Formula  Space group  Case  Functional  Remark  Result
FeRh₂Al₈(0 0 1)  Immm  thickness t = 10.7 Å  GGA-PBEsol  not the ground state  work function 4.6 eV
LuF₃  Pm3̄m  neutral copper in an interstitial position, 32-site supercell, μ_Lu at the Lu-rich limit  HSE06 hybrid DFT  -  formation energy 3.4 eV
UIr₃(1 1 1)  Pm3̄m  thickness t = 9.2 Å  r2SCAN meta-GGA  -  mean distance to the nearest neighbour 2.756 Å; distance between the film's outermost nuclei 7.219 Å; shortest distance between two atoms 2.703 Å
Hf₄SiN₃  P6₃/mmc  -  SCAN  -  density of states within about 0.4 eV of the Fermi level 0.362 states/eV per atom
CaIn₂Ge₂  P3̄m1  -  GGA-PBEsol  -  density of states within about 0.4 eV of the Fermi level 0.159 states/eV per atom
Ba₂WO₅  Pnma  cerium on the barium site (site 1 of 2), 1 out of 8  HSE06 hybrid DFT  -  calculated gap between filled and empty levels 0.000 eV; largest spin moment on one atom 0.990 μB
Ca₃LaZn₈  P3  neutral vacancy on the zinc sublattice (site 3 of 4), 36 atoms per supercell, pure elements as reference  r²SCAN+SOC  doubtful: it includes the strain energy of another functional's geometry  formation energy 1.0 eV
Ta5Ni8  R-3m  -  r²SCAN+rVV10  -  formation energy -0.2 eV per atom
In6Se3S5  R3m  -  HSE06 hybrid DFT  -  density of states within about 0.4 eV of the Fermi level 0.280 states/eV per atom
CdI2  P-3m1  sheet, 4 layers  PBEsol+D3(BJ)  -  electron affinity 4.0 eV
Rb₂CdSnCl₆(101̄0)  R3̄  thickness t = 6.6 Å  DFT-LDA  doubtful: it includes the strain energy of another functional's geometry  surface energy 0.2 J/m²
NbVRu2  P4/mmm  (110) surface, 6.2 Å film  GGA-PBEsol  -  density of states within about 0.2 eV of the Fermi level 0.991 states/eV per atom
Co4InSe8  F-43m  -  rMS-RPBEl  -  density of states within about 0.4 eV of the Fermi level 0.482 states/eV per atom
Ag₅Al  -  (101̄0)-cut slab, film thickness ca. 9 Å, Miller–Bravais indices {11-20} in the hexagonal parent, Au substitution at the outermost Ag positions  DFT-LDA  -  work function 5.2 eV
W₂N₃  Cm  molybdenum on the tungsten site (site 1 of 3), 1 out of 12  HSE12s  doubtful: the average over energy may be far from the value at the Fermi level itself, and can even change the other way  density of states within about 0.4 eV of the Fermi level 0.041 states/eV per atom
Hf2Cr3Mn  R-3m  -  WC  -  density of states within about 0.4 eV of the Fermi level 0.841 states/eV per atom